{"formula": "amorphous Si3N4 with surface densities of 4.3 NH2 and 4.3 NH per nm²", "case": "reaction [C2H3O2]* + Hf(NO3)4 → NO3* + [C2H3O2]Hf(NO3)3 at a full inhibitor layer of acetic acid (bound by AcOH + NH2* → C2H3O2* + NH3; 4.3 per nm²), less one molecule per cell,, 1.16 nm² supercell, gas pressure 10 Pa", "xc": "transition-state theory on rev-vdW-DF2//r²SCAN+rVV10", "remark": "not checked against measurements; from a constrained structure, not a true saddle; its edge-sharing tetrahedra may be unusually reactive; one patch of a glass that a learned potential made; the slab has a lower form; with estimated vibrations", "log10 of the rate constant of the reaction from the adsorbed state in s⁻¹ (250 °C)": -6.8}
{"formula": "amorphous SiO2 with 4.1×10¹⁴ OH/cm²", "case": "reaction Mo(CO)6 → Mo(CO)5* + CO at a full inhibitor layer of pivalic acid (bound by tBuCOOH + OH* → C5H9O2* + H2O; 2.8 per nm²), 1.45 nm² supercell, gas pressure 10 Pa", "xc": "transition-state theory on optB88-vdW//r²SCAN+rVV10", "remark": "not checked against measurements; one patch of a glass that a learned potential made; the slab has a lower form; with estimated vibrations", "log10 of the rate constant of the reaction from the adsorbed state in s⁻¹ (250 °C)": -6.8}
{"formula": "clean Ru(10-10)", "case": "reaction SiMe3(NMe2) → SiMe3* + NMe2* (SiMe3(NMe2) = (dimethylamino)trimethylsilane), 0.92 nm² supercell, gas pressure 10 Pa", "xc": "transition-state theory on rev-vdW-DF2//r²SCAN+rVV10", "remark": "this method missed its lab check on sticking probabilities; its electronic state is in doubt; r2SCAN+rVV10's magnetism here may be an artefact; with estimated vibrations", "log10 of the rate constant of the reaction from the adsorbed state in s⁻¹ (250 °C)": 3.0}
{"formula": "amorphous HfO2 with 6.7 OH per nm²", "case": "reaction [C6H13S]* + Hf(NMe2)4 → NMe2* + [C6H13S]Hf(NMe2)3 (Hf(NMe2)4 = tetrakis(dimethylamido)hafnium) at a full inhibitor layer of hexanethiol (bound by HexSH + OH* → C6H13S* + H2O; 4.2 per nm²), 1.19 nm² cell, gas at 10 Pa", "xc": "transition-state theory on optB88-vdW//r²SCAN+rVV10", "remark": "not checked against measurements; from a constrained structure, not a true saddle; one patch of a glass that a learned potential made; the constraint may raise the top; the products lie above the transition state; with estimated vibrations", "log10 of the rate constant of the reaction from the adsorbed state in s⁻¹ (250 °C)": -12.9}
{"formula": "clean W(110)", "case": "reaction [CHO2]* + Hf(NMe2)4 → NMe2* + [CHO2]Hf(NMe2)3* (Hf(NMe2)4 = tetrakis(dimethylamido)hafnium) at a full inhibitor layer of HCOOH (bound by HCOOH → CHO2* + ½ H2; 7.4 per nm²), 1.48 nm² supercell, gas pressure 10 Pa", "xc": "transition-state theory on optB88-vdW//r²SCAN+rVV10", "remark": "not checked against measurements; from a constrained structure, not a true saddle; with estimated vibrations", "log10 of the rate constant of the reaction from the adsorbed state in s⁻¹ (250 °C)": -37.9}
{"formula": "hydroxylated monoclinic ZrO2(-111), with 4.5 bridging OH per nm², carrying the product of O-H* + MoO2Cl2 → O-MoO2Cl* + HCl", "case": "reaction MoO2Cl* + H2 → (MoO2Cl·H2)* (with its H-H bond parted), 1.33 nm² supercell, gas pressure 10 Pa", "xc": "transition-state theory on ωB97M-V//r²SCAN+rVV10", "remark": "not checked against measurements; the precursor's own reaction is doubtful; with estimated vibrations", "log10 of the rate constant of the reaction from the adsorbed state in s⁻¹ (250 °C)": -6.9}
{"formula": "clean Cu(111)", "case": "reaction HfCp(NMe2)3 → Hf(C5H5)(NMe2)2* + NMe2* (HfCp(NMe2)3 = (cyclopentadienyl)tris(dimethylamido)hafnium) at a full inhibitor layer of 2,2,6,6-tetramethyl-3,5-heptanedione (enol) (bound by Hthd → C11H19O2* + ½ H2; 1.3 per nm²), 1.48 nm² supercell, gas pressure 10 Pa", "xc": "transition-state theory on optB88-vdW//r²SCAN+rVV10", "remark": "not checked against measurements; an unconfirmed saddle; the inhibitors move aside, over an unknown barrier; with estimated vibrations", "log10 of the rate constant of the reaction from the adsorbed state in s⁻¹ (250 °C)": -11.2}
{"formula": "bare TiN(100)", "case": "reaction SiMe(NMe2)3 → C7H20N3Si* + H* (by C-H scission, with the H going to the surface's N; SiMe(NMe2)3 = tris(dimethylamino)(methyl)silane), 1.16 nm² cell, gas at 10 Pa", "xc": "transition-state theory on rev-vdW-DF2//r²SCAN+rVV10", "remark": "this method missed its lab check on sticking probabilities; with estimated vibrations", "log10 of the rate constant of the reaction from the adsorbed state in s⁻¹ (250 °C)": 2.1}
{"formula": "bare amorphous Al2O3 substrate", "case": "reaction MoF6 → MoF5* + F*, 1.11 nm² supercell, gas pressure 10 Pa", "xc": "transition-state theory on rev-vdW-DF2//r²SCAN+rVV10", "remark": "this method missed its lab check on sticking probabilities; a higher saddle may lie on the way; one patch of a glass that a learned potential made; the adsorbed molecule has a nearly broken bond", "log10 of the rate constant of the reaction from the adsorbed state in s⁻¹ (250 °C)": 12.4}
{"formula": "clean Mo(110)", "case": "reaction Hacac → acac* + H* (by O-H scission; Hacac = acetylacetone (enol)), 1.12 nm² supercell, gas pressure 10 Pa", "xc": "transition-state theory on optB88-vdW//r²SCAN+rVV10", "remark": "r2SCAN+rVV10 missed its lab check on sticking probabilities; with estimated vibrations", "log10 of the rate constant of the reaction from the adsorbed state in s⁻¹ (250 °C)": 8.8}
{"formula": "Cu2O(100) with 5.6 bridging OH per nm² (a model of copper's native oxide)", "case": "reaction RuCpEt(CO)2 → Ru(C5H5)Et(CO)* + CO (RuCpEt(CO)2 = dicarbonyl(cyclopentadienyl)(ethyl)ruthenium), 1.43 nm² cell, gas at 10 Pa", "xc": "transition-state theory on rev-vdW-DF2//r²SCAN+rVV10", "remark": "this method missed its lab check on sticking probabilities; a lower path may exist; with estimated vibrations", "log10 of the rate constant of the reaction from the adsorbed state in s⁻¹ (250 °C)": -4.7}